Computed values

LaY2F3At6 in Cm, monoclinic by r2SCAN+D3(BJ) -> E_form -2.62 eV/atom
Sc2SeP in R3m by DFT (r2SCAN) -> electron-phonon resistivity at 300 K 35.1 μΩ-cm